Computed values

La5Mg8Sn8 (C2/m) by r2SCAN => product of resistivity and electron mean free path along the least favourable axis 126 ×10⁻¹⁶ Ω m²